When a neutral Va_{Se} center (site 2 of 3) in TaSn₄S₇Se₃ [P3m1, No. 156] (relative to the pure elements, supercell of 45 atoms) is calculated with PET-OMAD-S (machine-learned potential) (remark: doubtful: it includes the strain energy of another functional's geometry), the defect formation enthalpy ΔHf is 1.17 eV.
We ran HSE06+D3(BJ) on a neutral Va_{S} center (site 2 of 3) in Ga₇AlSe₅S₃ [P3m1, No. 156] (relative to the pure elements, supercell of 48 atoms) (remark: doubtful: it includes the strain energy of another functional's geometry) and found that its defect formation enthalpy ΔHf is 3.92 eV.
We ran GGA-PBEsol on a neutral Va_{Pt} center (7-fold site) in Ca₃Pt₇Zn₂ [C2/m, No. 12] (relative to the pure elements, supercell of 36 atoms) and found that its defect formation enthalpy ΔHf is 2.01 eV.
When a neutral Pdᵢ center in PdZn₂F₆ [P3̄1m, No. 162] (relative to the pure elements, supercell of 27 atoms) is calculated with r2SCAN+SOC (remark: doubtful: it includes the strain energy of another functional's geometry), the defect formation enthalpy ΔHf is 1.29 eV.
When a neutral Mg-on-Zn antisite (site 1 of 3) in MgZn3SSe3 [Cm] (32-atom cell, from the pure elements) is calculated with r2SCAN meta-GGA, the defect formation enthalpy ΔHf is -1.22 eV.
When a neutral Va_{La} center (12-fold site) in La₂Pd₅Ge₂ [P4/mmm, No. 123] (relative to the pure elements, supercell of 36 atoms) is calculated with GGA-PBEsol, the defect formation enthalpy ΔHf is 4.36 eV.
We ran GGA-PBEsol on a neutral Ni-on-Fe antisite in Hf3Fe2Ni [P4/mmm] (24-atom cell, from the pure elements) and found that its defect formation enthalpy ΔHf is -0.13 eV.
We ran r2SCAN meta-GGA on a neutral Seᵢ center in cesium hexachloroselenate [Fm3̄m, No. 225] (relative to the pure elements, supercell of 36 atoms) (remark: doubtful) and found that its defect formation enthalpy ΔHf is 1.14 eV.
When a neutral Ge-on-Bi antisite in Ge2BiGaTe5 [R3m] (36-atom cell, from the pure elements) is calculated with rVV10, the defect formation enthalpy ΔHf is 0.25 eV.
We ran GGA-PBEsol on a neutral Va_{Nb} center in ZrNb₂Fe₉ [R3̄m, No. 166] (relative to the pure elements, supercell of 36 atoms) and found that its defect formation enthalpy ΔHf is 3.79 eV.
When a neutral Va_{As} center (site 3 of 3) in Al₇P₂As₃Sb₂ [R3m, No. 160] (relative to the pure elements, supercell of 56 atoms) is calculated with r2SCAN meta-GGA, the defect formation enthalpy ΔHf is 4.46 eV.
We ran r2SCAN meta-GGA on a neutral Pd vacancy (site 2 of 3) in HfPd5In4 [P4/mmm] (40-atom cell, from the pure elements) and found that its defect formation enthalpy ΔHf is 1.61 eV.
We ran GGA-PBEsol on a neutral In-on-Mg antisite in Mg3Rh2NiIn3 [P-62m] (27-atom cell, from the pure elements) and found that its defect formation enthalpy ΔHf is 0.24 eV.
We ran DFT-LDA on a neutral Pt vacancy (6-fold site) in Pt2BiSe3 [R-3m] (48-atom cell, from the pure elements) (remark: doubtful: it includes the strain energy of another functional's geometry) and found that its defect formation enthalpy ΔHf is 1.84 eV.
We ran r2SCAN meta-GGA on a neutral Va_{Mn} center (site 2 of 2) in Mn₃CuAl₄ [P4/mmm, No. 123] (relative to the pure elements, supercell of 32 atoms) and found that its defect formation enthalpy ΔHf is 1.32 eV.
We ran SevenNet-0 (machine-learned potential) on a neutral As-on-Ga antisite (site 1 of 3) in InGa3Al2As6 [Pm] (48-atom cell, from the pure elements) and found that its defect formation enthalpy ΔHf is 1.29 eV.
We ran MACE-MPA-0 (machine-learned potential) on a neutral Inᵢ center in ordered In₀.₆₂₅Ga₀.₃₇₅As [Pm, No. 6] (relative to the pure elements, supercell of 32 atoms) and found that its defect formation enthalpy ΔHf is 2.52 eV.
We ran MACE-MPA-0 (machine-learned potential) on a neutral Va_{Rh} center (4-fold site) in MnRh₆SiAs₃ [P6̄m2, No. 187] (relative to the pure elements, supercell of 33 atoms) and found that its defect formation enthalpy ΔHf is 1.38 eV.
When a neutral Va_{Hg} center in Na₂HgBr₄ [Cmmm, No. 65] (relative to the pure elements, supercell of 28 atoms) is calculated with r2SCAN+D4, the defect formation enthalpy ΔHf is 3.52 eV.
We ran r2SCAN+rVV10 on a neutral Va_{O} center in K₂NaCoN₆O₁₂ [Fm3̄, No. 202] (relative to the pure elements, supercell of 44 atoms) and found that its defect formation enthalpy ΔHf is 2.23 eV.
We ran MS-PBEl on a neutral Va_{Fe} center (site 4 of 4) in Fe₁₅Ni [Pm3̄m, No. 221] (nickel-rich, 32 atoms/cell) (remark: doubtful: it includes the strain energy of another functional's geometry) and found that its defect formation enthalpy ΔHf is 2.19 eV.
When a neutral Sr_{Cu} center (site 2 of 2) in SrCu₃O₄ [Cmmm, No. 65] (relative to the pure elements, supercell of 32 atoms) is calculated with GGA-PBEsol (remark: doubtful), the defect formation enthalpy ΔHf is -3.80 eV.
When a neutral Va_{F} center in FrRuF₆ [R3̄m, No. 166] (relative to the pure elements, supercell of 24 atoms) is calculated with r2SCAN meta-GGA, the defect formation enthalpy ΔHf is 3.83 eV.
We ran PET-MAD-S 1.6 (machine-learned potential) on a neutral Fᵢ center in cubic zirconium(IV) nitride (zirconium-rich, 28 atoms/cell) and found that its defect formation enthalpy ΔHf is 0.13 eV.